Computed values

| Crystal | Space group | Functional | Remark | Volume per atom [Å³ per atom] |
|---|---|---|---|---|
| La3HgO | Pm-3m | r2SCAN meta-GGA | - | 25.7 |
| AgCuAl | No. 74 | PET-OMAD-S (machine-learned potential) | - | 14.3 |
| Ti$_{3}$Se$_{4}$Te$_{2}$ | No. 187 | r2SCAN+D3(BJ) | - | 24.5 |
| Mn$_{8}$C | No. 225 | DFT (PBEsol) | doubtful | 10.2 |